We ran r2SCAN+rVV10 on Ba₂InZrS₅ (space group Cmc2₁) and found that its average Bader volume per Ba atom is 25.6 Å³, its average Bader volume per In atom is 18.0 Å³, its average Bader volume per Zr atom is 14.9 Å³ and its average Bader volume per S atom is 29.2 Å³.
We ran DFT-r2SCAN on Y4Si3S12 (space group R3c) and found that its average Bader volume per Y atom is 14.8 Å³, its average Bader volume per Si atom is 5.5 Å³ and its average Bader volume per S atom is 27.1 Å³.
When Zr₃ZnN (space group Cmcm) is calculated with DFT-r2SCAN, the average Bader volume per Zr atom is 16.5 Å³, the average Bader volume per Zn atom is 23.6 Å³ and the average Bader volume per N atom is 12.5 Å³.
When CaPdIn₂ (space group Cmcm) is calculated with DFT-r2SCAN, the average Bader volume per Ca atom is 14.6 Å³, the average Bader volume per Pd atom is 24.6 Å³ and the average Bader volume per In atom is 25.9 Å³.
We ran r2SCAN+rVV10 on Ba4PHS2 (space group Imma) and found that its average Bader volume per Ba atom is 29.9 Å³, its average Bader volume per P atom is 42.5 Å³, its average Bader volume per H atom is 22.1 Å³ and its average Bader volume per S atom is 37.4 Å³.
We ran DFT-r2SCAN on YScPd₁₄ (space group P4/mmm) and found that its average Bader volume per Y atom is 12.6 Å³, its average Bader volume per Sc atom is 9.9 Å³ and its average Bader volume per Pd atom is 16.3 Å³.
When Ba3NiZn2 (space group Pnma) is calculated with DFT-r2SCAN, the average Bader volume per Ba atom is 37.3 Å³, the average Bader volume per Ni atom is 25.0 Å³ and the average Bader volume per Zn atom is 37.3 Å³.
When LiUCl4 (space group I41/a) is calculated with r2SCAN+U, the average Bader volume per Li atom is 3.8 Å³, the average Bader volume per U atom is 20.9 Å³ and the average Bader volume per Cl atom is 30.4 Å³.